Computed values

GGA-PBE gives Sb_Ta in TaNbN2 [No. 25] (-1% biaxial strain in the (010) plane ({11-20} of the parent hexagonal lattice), 25% Sb doping) a mean density of states in a window of roughly ±0.4 eV centred on EF of 0.128 states/eV per atom.
GGA-PBE predicts that Ba_K in potassium metal [No. 229] (1/32 substitution) has a mean density of states in a window of roughly ±0.4 eV centred on EF of 0.858 states/eV per atom.
DFT-LDA predicts that La substituting for Sr in Sr2TiRuO6 [P4/mmm] (1 in 8) has a mean density of states in a window of roughly ±0.4 eV centred on EF of 0.330 states/eV per atom.
GGA-PBEsol gives Au_Li in lithium aluminide [No. 141] (-0.75% (001) epitaxial strain, dopant fraction 1/16) a mean density of states in a window of roughly ±0.4 eV centred on EF of 0.185 states/eV per atom.
GGA-PBE gives Ge_Si in NbSiAs [No. 129] (1/8 substitution) a mean density of states in a window of roughly ±0.4 eV centred on EF of 0.236 states/eV per atom.
GGA-PBEsol predicts that Ti2GaC MAX phase [P63/mmc] has a mean density of states in a window of roughly ±0.4 eV centred on EF of 0.380 states/eV per atom.
r²SCAN+rVV10 predicts that I_Se in MoTaS3Se [No. 156] (1/4 substitution) has a mean density of states in a window of roughly ±0.4 eV centred on EF of 0.353 states/eV per atom.
r²SCAN predicts that Zn_Si (site 4 of 4) in HfTiIr2Si4 [No. 6] (doped with 12.5% zinc, biaxially strained by +2% in the ordered crystal's own (001) plane) has a mean density of states in a window of roughly ±0.4 eV centred on EF of 0.445 states/eV per atom.
optB88-vdW predicts that neutral V_Ti (next to 3 C and 3 N) in Ti4CN3 [No. 166] (32 atoms/cell) has a mean density of states in a window of roughly ±0.4 eV centred on EF of 0.329 states/eV per atom.
GGA-PBEsol predicts that Ag_In in D019 Ti3In (1/6 substitution) has a mean density of states in a window of roughly ±0.4 eV centred on EF of 1.252 states/eV per atom.
GGA-PBEsol gives neutral Ti_Si (site 2 of 3) in Ti4Si3Ge [No. 10] (32 atoms/cell) a mean density of states in a window of roughly ±0.4 eV centred on EF of 0.688 states/eV per atom.
GGA-PBEsol predicts that Ir_Rh in LiRhF6 [No. 148] (1/4 substitution) (remark: doubtful: a missing or small moment may come from starting with too little spin, or none) has a mean density of states in a window of roughly ±0.4 eV centred on EF of 0.902 states/eV per atom, a net spin magnetic moment per cell of 0.000 Bohr magnetons and a maximum local spin moment of 0.000 Bohr magnetons.